Computed values

crystal	symmetry	case	functional	calculated widest gap near the Fermi level [eV]	calculated gap between filled and empty levels [eV]
YSc$_{5}$AlN$_{7}$	Cm	$\mathrm{Y_{Sc}}^{0}$ (site 4 of 5), 28-atom cell	RS-DDH	0.996	0.996